Calculated properties

cubic H6IrKPb (space group F-43m) | SevenNet-0 (machine-learned potential) | volume 12.2 Å³/atom
trigonal BiIn4P2Sb (space group P3m1) | DFT-PBEsol | elastic constant C44 16.40 GPa | Poisson's ratio (Hill average) 0.308 | longitudinal speed of sound in a polycrystal 3.643 km/s | transverse speed of sound in a polycrystal 1.918 km/s | elastic Debye temperature 204.4 K
RbNiBiF6 (space group P3) | DFT-r2SCAN | calculated band gap 3.33 eV
tetragonal Ag4SbSn (space group P4mm) | MACE-MPA-0 (machine-learned potential) | elastic constant C44 8.74 GPa | Poisson's ratio (Hill average) 0.400 | longitudinal speed of sound in a polycrystal 2.970 km/s | transverse speed of sound in a polycrystal 1.215 km/s | elastic Debye temperature 147.2 K